Simulation summary

Formula & Symmetry & Case & Theory & Remark & Surface energy σ [J/m²] \\
\hline
(100)-oriented Hf$_2$CSi surface & Pmn2$_1$, no. 31 & film 8.0 angstroms in thickness & PBE & doubtful: it includes the strain energy of another functional's geometry & 2.0 \\